Y4C2Te (R-3m, no. 166)
functional: r2SCAN+rVV10
energy of formation: -0.77 eV per atom

WIn6O12 (R-3, no. 148), W vacancy
functional: HSE06
transition level above valence band (-2/-3): 2.91 eV
transition level below conduction band (-2/-3): 0.84 eV
transition level above valence band (-3/-6): 2.95 eV
transition level below conduction band (-3/-6): 0.81 eV

ordered Si0.5Ge0.5, Au_i diffusion, ordered zinc-blende, q=+1
functional: HSE06
migration barrier (in all three dimensions): 0.31 eV

hexagonal La2O3 (P-3m1, no. 164), Ge–vacancy complex (Ge_La–V_La)
functional: r2SCAN
remark: some electrons of Ge_La–v_La(-6) may be the host's own; Ge_La–v_La(-6) may not be converged; Ge_La–v_La can rearrange into a lower defect; the host may rearrange around Ge_La–v_La(-6)
metastable transition level above valence band (-5/-6): 3.90 eV

zinc-blende GaAs (F-43m), Sn on Ga's site next to a vacancy of As
functional: HSE06
remark: Sn_Ga–v_As can rearrange into a lower defect; v_As can rearrange into a lower defect
binding energy (positive if they attract) (Fermi level at the valence band's top): 0.55 eV
binding energy (positive if they attract) (Fermi level at mid-gap): 0.78 eV
binding energy (positive if they attract) (between neutral defects): 1.72 eV

marcasite FeS2 (Pnnm, no. 58), Cl dopant on a S site, under the most favorable growth conditions for the defect
functional: r2SCAN with HSE06 band edges
formation energy with Fermi level in mid gap: 1.99 eV

Bi2RuO6 (C2/m), (20-1) surface, ending in O over O, O and RuO, from the bulk band edges
functional: HSE06
electron affinity: 5.33 eV

AlW2TiC2(10-10) surface (P6_3/mmc, no. 194), top layer 0.5 Al (out of TiAl), then W (out of WC), C (out of WC), TiAl0.5 (out of TiAl) and WC
functional: r2SCAN
outer atoms move out from slab middle (Al): -0.14 Å

wolframite-type WMgO4, W vacancy
functional: r2SCAN with HSE06 band edges
remark: further charges may be stable
zero phonon line (hole capture at charge -2): 2.78 eV
relaxation energy (hole capture at charge -2): 1.22 eV
emission peak if radiative (hole capture at charge -2): 1.56 eV
emission width at 300 K (hole capture at charge -2): 0.63 eV

ordered Hf0.5Zr0.5O2 (Pc, no. 7), Ga–Sc complex (Ga_Hf–Sc_Hf), ordered alloy
functional: HSE06
remark: the host may rearrange around Ga_Hf–Sc_Hf(0)
binding energy (positive if they attract) (Ga_Hf(0) + Sc_Hf(0) → Ga_Hf–Sc_Hf(0)): 0.89 eV

La4As3O4 (Amm2), (100) surface, ending in LaO over As
functional: r2SCAN
work function: 1.75 eV

Al2MgO4 (Cmcm, no. 63), interstitial O
functional: HSE06
remark: further charges may be stable
transition level above valence band (0/-1): 4.30 eV
transition level below conduction band (0/-1): 2.82 eV
transition level above valence band (-1/-2): 5.34 eV
transition level below conduction band (-1/-2): 1.78 eV

BeHgS2 (I-42d, no. 122), Hg vacancy, under the most favorable growth conditions for the defect
functional: r2SCAN with HSE06 band edges
remark: further charges may be stable
formation energy with Fermi level at valence band top (charge +4): -0.05 eV
formation energy with Fermi level at valence band top (charge +2): 0.62 eV
formation energy with Fermi level at valence band top (charge 0): 1.94 eV
formation energy with Fermi level at valence band top (charge -2): 3.52 eV

BaAlF5 (P21/c), interstitial F
functional: r2SCAN with HSE06 band edges
transition level above valence band (+1/0): 1.08 eV
transition level below conduction band (+1/0): 8.60 eV
transition level above valence band (0/-1): 2.80 eV
transition level below conduction band (0/-1): 6.87 eV

alpha-Al2O3 (R-3c), Si on Al's site next to Ti on Al's site
functional: HSE06
net spin moment (charge +2): 0 μB
net spin moment (charge +1): 1 μB
net spin moment (charge 0): 2 μB
net spin moment (charge -1): 1 μB
net spin moment (charge -2): 2 μB
net spin moment (charge -4): 2 μB

rock-salt GdTe(110) surface, top layer GdTe, then GdTe
functional: r2SCAN+rVV10
surface energy: 0.96 J/m²